CaMgS2 in Cmcm, (001) surface, 10.9 Å film / HISS / calculated min. direct gap 4.793 eV
CrInSe3 in Cmc21 / HSE / total magnetic moment per atom 0.6 Bohr magnetons per atom
Zr3Al2 in P42/mnm, Hf substituting for Zr (site 2 of 3), substitution level 1/24 / rMS-RPBEl / DOS within ~0.4 eV of EF 0.990 states/eV per atom
Cs2CaClI3 in Immm, (010) surface, 6.0 Å film / r²SCAN / conduction band minimum below the vacuum level 1.2 eV
Ba3MgY3Se8 in R-3m, neutral Se interstitial, 30-atom cell, from the pure elements / GGA-PBEsol / defect formation enthalpy ΔHf 0.4 eV
ZrPtSSe3 in Pm, nanosheet, 3 monolayers / r2SCAN+D3(BJ) / energy of cleavage 0.4 J/m²
RhCo3 in P63/mmc, (0001) surface, 8.1 Å film / HSE (remark: doubtful: the cells may be in different spin or electronic states, so their differences needn't come from the stated change) / DOS within ~0.2 eV of EF 0.312 states/eV per atom / spin polarisation near the Fermi level -27.08 % / highest spin magnetic moment among all atomic sites 2.265 μ_B
Sr4Zn4BiAs3F4 in I4mm / r²SCAN / average electron effective mass 0.22 m₀
Nb8AsP7 in Amm2 / HSE / DOS within ~0.4 eV of EF 0.152 states/eV per atom
Ga3AsSb2 in Pmm2 / HISS+SOC / calculated max. energy gap near EF 0.702 eV / calculated HOMO-LUMO gap 0.702 eV
ordered In0.75Al0.25Sb in P3m1, neutral vacant Sb site (site 4 of 4), relative to the pure elements, supercell of 32 atoms / PET-OMat-S (machine-learned potential) / defect formation enthalpy ΔHf 2.2 eV
SrOs2O6 in P-31m / SevenNet-l3i5 (machine-learned potential) / lowest optical phonon frequency at Γ (imaginary shown as negative) 98.97 cm⁻¹